Relaxed structures from a DFT study of the reaction Cr(CO)6 → Cr(CO)5* + CO (neutral ligand's displacement) on α-cristobalite SiO2(101) with 4.9 single silanols per nm²

They can include metastable forms and reference structures, such as a clean host or a free molecule. Learned potentials proposed many of the starting structures, and made any amorphous part.

A slab (C5CrH16O69Si32), relaxed in r2SCAN+rVV10 with the first 40 atoms held:
123
Lattice="12.8567 0 0 -2.0524 12.6918 0 0 0 27.5" pbc="T T F"
H 7.08 2.814 6
H 3.353 5.987 6
H -0.375 9.16 6
H 8.755 12.333 6
H 1.73 0.184 6.474
H 10.859 3.357 6.474
H 7.132 6.53 6.474
H 3.405 9.703 6.474
O 5.86 1.102 7.332
O 2.133 4.275 7.332
O 11.262 7.448 7.332
O 7.535 10.621 7.332
Si 6.589 2.542 7.355
Si 2.862 5.715 7.355
Si -0.866 8.888 7.355
Si 8.264 12.061 7.355
Si 2.254 0.294 7.843
O 9.266 0.518 7.774
Si 11.383 3.467 7.843
O 5.539 3.691 7.774
Si 7.656 6.64 7.843
O 1.812 6.864 7.774
Si 3.929 9.813 7.843
O 10.942 10.037 7.774
O 0 2.816 7.898
O 9.129 5.989 7.898
O 5.402 9.162 7.898
O 1.675 12.335 7.898
Si 5.232 0.017 8.345
O 2.383 1.84 8.29
Si 1.505 3.19 8.345
O 11.512 5.013 8.29
Si 10.634 6.363 8.345
O 7.785 8.186 8.29
Si 6.907 9.536 8.345
O 4.058 11.358 8.29
O 7.806 2.577 8.414
O 4.078 5.75 8.414
O 0.351 8.923 8.414
O 9.48 12.096 8.414
Si 9.1 1.717 8.85
O 10.407 2.668 8.865
Si 5.38 4.893 8.85
O 6.68 5.851 8.862
Si 1.649 8.061 8.85
O 2.949 9.022 8.865
Si 10.782 11.242 8.852
O -0.772 12.195 8.863
O 5.235 0.669 9.821
O 1.547 3.818 9.829
O 10.64 7 9.829
O 6.94 10.178 9.825
O 8.856 1.122 10.331
O 5.207 4.32 10.349
O 1.452 7.458 10.336
O 10.622 10.689 10.363
O 0.043 2.199 11.237
O 5.463 8.521 11.219
Si 4.59 0.456 11.278
Si 0.876 3.587 11.275
O 9.233 5.344 11.296
Si 10.007 6.766 11.294
Si 6.266 9.925 11.264
O 1.765 11.718 11.281
O 3.58 1.655 11.639
O -0.118 4.817 11.592
O 9.007 7.985 11.649
O 5.248 11.135 11.598
Si 9.387 1.314 11.847
Si 5.707 4.544 11.874
Si 1.951 7.665 11.861
Si 11.077 10.921 11.9
O 10.856 0.665 11.989
O 7.164 3.906 12.12
O 3.427 7.063 12.088
O 9.534 2.876 12.214
O 5.834 6.113 12.237
O 2.064 9.245 12.187
O -0.31 10.3 12.181
Si 12.36 1.143 12.34
Si 1.252 10.62 12.347
O -1.661 12.482 12.297
O 5.776 0.466 12.377
O 2.02 3.575 12.418
Si 8.715 4.26 12.393
O 11.19 6.792 12.395
Si 4.966 7.466 12.351
O 7.411 9.924 12.404
Si 5.021 12.264 12.734
O 8.366 0.535 12.841
Si 3.381 2.787 12.793
O 4.64 3.801 12.832
Si -0.358 5.916 12.76
O 0.917 6.915 12.848
Si 8.767 9.124 12.78
O 10.019 10.147 12.839
O 12.475 1.907 13.768
O 5.148 8.157 13.814
O 8.914 4.848 13.889
O 1.575 11.217 13.851
H 2.518 11.407 14.007
O 4.585 11.547 14.138
O 3.18 2.104 14.246
H 9.821 4.904 14.217
O -0.694 5.167 14.163
O 8.464 8.486 14.239
H -0.343 4.276 14.279
H 5.993 8.015 14.257
H 4.986 10.698 14.357
H -0.194 1.362 14.542
H 9.183 8.043 14.698
H 3.897 2.142 14.882
O -1.116 8.452 14.979
C -0.379 9.302 15.211
C -0.756 11.864 15.612
O -1.692 12.539 15.617
Cr 0.713 10.727 15.808
C 2.171 9.538 16.138
O 3.016 8.817 16.408
C 1.671 12.216 16.48
O 4.247 0.452 16.902
C 0.116 10.366 17.498
O -0.269 10.137 18.559

A slab (C5CrH16O69Si32), relaxed in r2SCAN+rVV10 with the first 40 atoms held:
123
Lattice="12.8567 0 0 -2.0524 12.6918 0 0 0 27.5" pbc="T T F"
H 7.08 2.814 6
H 3.353 5.987 6
H -0.375 9.16 6
H 8.755 12.333 6
H 1.73 0.184 6.474
H 10.859 3.357 6.474
H 7.132 6.53 6.474
H 3.405 9.703 6.474
O 5.86 1.102 7.332
O 2.133 4.275 7.332
O 11.262 7.448 7.332
O 7.535 10.621 7.332
Si 6.589 2.542 7.355
Si 2.862 5.715 7.355
Si -0.866 8.888 7.355
Si 8.264 12.061 7.355
Si 2.254 0.295 7.843
O 9.267 0.518 7.773
Si 11.383 3.467 7.843
O 5.539 3.691 7.773
Si 7.656 6.64 7.843
O 1.812 6.864 7.773
Si 3.929 9.813 7.843
O 10.941 10.037 7.773
O 0 2.816 7.898
O 9.129 5.989 7.898
O 5.402 9.162 7.898
O 1.675 12.335 7.898
Si 5.232 0.017 8.345
O 2.383 1.84 8.29
Si 1.505 3.19 8.345
O 11.512 5.013 8.29
Si 10.634 6.363 8.345
O 7.785 8.186 8.29
Si 6.907 9.536 8.345
O 4.058 11.358 8.29
O 7.806 2.577 8.414
O 4.078 5.75 8.414
O 0.351 8.923 8.414
O 9.481 12.096 8.414
Si 9.108 1.722 8.848
O 10.408 2.677 8.865
Si 5.373 4.892 8.853
O 6.682 5.841 8.865
Si 1.651 8.065 8.851
O 2.953 9.023 8.863
Si 10.776 11.237 8.851
O -0.773 12.187 8.865
O 5.247 0.625 9.846
O 1.527 3.843 9.815
O 10.665 6.971 9.84
O 6.961 10.178 9.82
O 8.929 1.153 10.349
O 1.47 7.494 10.349
O 10.546 10.664 10.343
O 5.139 4.336 10.352
O 0.171 2.112 11.233
O 5.566 8.427 11.189
Si 4.623 0.376 11.313
Si 0.898 3.561 11.269
O 9.246 5.31 11.305
Si 10.047 6.718 11.307
Si 6.307 9.864 11.251
O 1.77 11.663 11.304
O -0.155 4.726 11.639
O 9.027 7.925 11.646
O 5.235 11.029 11.59
O 3.631 1.583 11.699
Si 9.444 1.332 11.873
Si 5.677 4.491 11.871
Si 1.966 7.677 11.88
Si 11.07 10.831 11.865
O 7.143 3.831 11.983
O -0.325 10.161 12.01
O 10.924 0.738 12.08
O 3.454 7.083 12.08
O 9.505 2.877 12.331
O 5.819 6.044 12.307
Si 4.999 7.434 12.347
O 2.064 9.234 12.303
O -1.628 12.384 12.276
O 5.819 0.352 12.413
Si 12.472 1.088 12.367
O 2.084 3.608 12.36
Si 8.654 4.251 12.373
O 11.215 6.726 12.421
O 7.454 9.911 12.387
Si 1.191 10.59 12.367
Si 5.099 12.187 12.704
O 8.423 0.474 12.792
Si 3.373 2.745 12.801
Si -0.318 5.861 12.794
O 0.942 6.875 12.826
Si 8.776 9.057 12.774
O 10.041 10.061 12.849
O 4.672 3.709 12.867
O -0.213 1.783 13.828
O 8.766 4.976 13.824
O 5.19 8.201 13.782
O 1.336 11.315 13.814
H 4.884 10.459 14.131
H 0.684 1.816 14.189
O 2.944 2.133 14.237
H 6.075 8.141 14.169
O 8.409 8.362 14.199
O 4.974 11.422 14.157
H -0.634 4.244 14.302
O -0.455 5.188 14.254
H 8.829 7.518 14.4
H 8.57 4.422 14.586
H 1.035 10.86 14.603
H 3.494 1.503 14.715
O 7.899 2.481 15.26
C 7.682 1.374 15.503
O 8.251 11.718 15.828
C 7.133 11.925 15.935
Cr 5.275 12.335 16.119
C 5.514 0.11 16.169
O 4.414 0.453 16.199
C 4.923 10.671 16.973
O 4.711 9.721 17.574
C 7.603 0.326 17.794
O 7.78 0.758 18.847
